Simulation summary

Crystal	System	Functional	Remark	Harmonic frequency [cm-1]
amorphous SiO2 with 4.1 OH per nm²	band of the symmetric C-H stretch of CH2 bonded to C and O (mixed with the symmetric C-H stretch of CH3 bonded to C; one mode per cell) at the reacting site after the step O-H* + SiMe3(OEt) → O-SiMe2(OEt)* + CH4, 1.5 nm² cell	rev-vdW-DF2	such values missed their lab check in r2SCAN+rVV10; one small patch, and a learned potential made the glass; the product may have lower forms	2938